According to r2SCAN, As substituting for Si at the coincidence interface of B20 CoSi(001) with Ta-terminated WC-type TaN(0001) (one solute atom per 1.54 nm², matched at 8:21 surface cells, rotated by 0°, TaN strained by -0.5% and -1.5%) (remark: not checked against measurements; an idealized interface, with no sites tried inside the TaN; the host has moments that may be an artifact; the interface was relaxed in a higher electronic state; the conductor would break within itself first) has an impurity segregation energy to the cleaved TaN face from substitutional solution in bulk CoSi (negative favours segregation) of -1.89 eV.